At the PET-OMAD-S (machine-learned potential) level, rhombohedral As5 Ga1 Sc2 Y2 [#166] (remark: without LO-TO splitting) shows an ω_max(Γ) of 246 cm-1.

According to PET-MAD-S 1.6+D3(BJ) (machine-learned potential), C6H6IAs [P21/m] (remark: without LO-TO splitting) has an ω_max(Γ) of 3161 cm-1.

According to LDA, Pt2ZnSi2 [C2/m] (remark: without LO-TO splitting) has an ω_max(Γ) of 472 cm-1.

At the rev-vdW-DF2 level, tetragonal As1 Ga1 O3 [#99] (remark: without LO-TO splitting) shows an ω_max(Γ) of 694 cm-1.

According to r2SCAN+D3(BJ), orthorhombic Al1 In7 P8 [#38] (remark: without LO-TO splitting) has an ω_max(Γ) of 410 cm-1.

According to PET-MAD-S 1.6 (machine-learned potential), RbLiHgTe2 [I-4m2] (remark: without LO-TO splitting) has an ω_max(Γ) of 254 cm-1.

At the EAM (force field) level, tetragonal Ni3 Pd1 Pt4 [#139] (remark: without LO-TO splitting) shows an ω_max(Γ) of 238 cm-1.

At the PBEsol level, RbLaO2 [R-3m] (remark: without LO-TO splitting) shows an ω_max(Γ) of 412 cm-1.

At the PBEsol level, cubic Ir1 Mo1 Ta1 Ti1 [#216] (remark: without LO-TO splitting) shows an ω_max(Γ) of 249 cm-1.

At the r²SCAN level, monoclinic Hg1 Na1 Te1 [#12] (remark: without LO-TO splitting) shows an ω_max(Γ) of 193 cm-1.

According to PBEsol, orthorhombic Ba1 Ca3 S4 [#65] (remark: without LO-TO splitting) has an ω_max(Γ) of 273 cm-1.

According to PBEsol, orthorhombic Ag1 Co1 Cu1 Sn1 [#47] (remark: without LO-TO splitting) has an ω_max(Γ) of 218 cm-1.

At the SevenNet-0 (machine-learned potential) level, cubic Co1 Ru2 Sb1 [#225] (remark: without LO-TO splitting) shows an ω_max(Γ) of 145 cm-1.

According to PET-MAD-S 1.6 (machine-learned potential), rhombohedral Cu2 Ge3 Se5 [#166] (remark: without LO-TO splitting) has an ω_max(Γ) of 210 cm-1.

At the PBEsol level, tetragonal Cd1 Pb3 Se4 [#123] (remark: without LO-TO splitting) shows an ω_max(Γ) of 160 cm-1.

According to LDA, orthorhombic Co1 Mn1 Pd1 V1 [#47] (remark: doubtful; without LO-TO splitting) has an ω_max(Γ) of 282 cm-1.

At the PBEsol level, orthorhombic Co3 Mn3 Ni2 [#71] (remark: without LO-TO splitting) shows an ω_max(Γ) of 319 cm-1.

At the PET-OMAD-S (machine-learned potential) level, orthorhombic Hg1 Se1 Te1 Zn1 [#31] (remark: without LO-TO splitting) shows an ω_max(Γ) of 204 cm-1.

According to PET-MAD-S 1.6 (machine-learned potential), tetragonal Cs2 F2 I4 Pb1 [#139] (remark: without LO-TO splitting) has an ω_max(Γ) of 407 cm-1.

At the PET-OMat-S (machine-learned potential) level, AlInTa2O8 [Cm] (remark: without LO-TO splitting) shows an ω_max(Γ) of 923 cm-1.

At the PET-MAD-S 1.6 (machine-learned potential) level, rhombohedral Ag8 In3 Sn1 [#160] (remark: without LO-TO splitting) shows an ω_max(Γ) of 230 cm-1.

According to PET-MAD-S 1.6 (machine-learned potential), Au3Ag4Cu2Sn3 [P3m1] (remark: without LO-TO splitting) has an ω_max(Γ) of 201 cm-1.

At the SevenNet-0 (machine-learned potential) level, monoclinic Cu2 Mg4 O1 S5 [#12] (remark: without LO-TO splitting) shows an ω_max(Γ) of 346 cm-1.

According to r²SCAN, rhombohedral Na1 Sc1 Te2 [#166] (remark: without LO-TO splitting) has an ω_max(Γ) of 246 cm-1.

According to r²SCAN, monoclinic Ca2 Ga1 Se4 [#14] (remark: without LO-TO splitting) has an ω_max(Γ) of 285 cm-1.

According to PET-OMat-S (machine-learned potential), orthorhombic Hg1 Mg3 S4 [#25] (remark: without LO-TO splitting) has an ω_max(Γ) of 344 cm-1.

According to EAM (force field), orthorhombic Ta1 Ti1 W5 [#42] (remark: without LO-TO splitting) has an ω_max(Γ) of 272 cm-1.

At the HSE06+D3(BJ) level, triclinic C10H4Cl5NO2S [#2] (uniaxial strain ∥ [001]: -2%) (remark: without LO-TO splitting) shows an ω_max(Γ) of 3234 cm-1.

According to SevenNet-0 (machine-learned potential), orthorhombic Co4 Ir2 Mo1 Nb1 [#38] (remark: without LO-TO splitting) has an ω_max(Γ) of 212 cm-1.

According to PBEsol, tetragonal Cd1 Mg2 Sn1 Te4 [#82] (remark: without LO-TO splitting) has an ω_max(Γ) of 248 cm-1.

According to PBEsol, CrC [Fm-3m] (-3% biaxial strain in the (001) plane) (remark: without LO-TO splitting) has an ω_max(Γ) of 591 cm-1.

According to PET-OMat-S (machine-learned potential), monoclinic Ag2 Ni1 Sn4 [#12] (remark: without LO-TO splitting) has an ω_max(Γ) of 206 cm-1.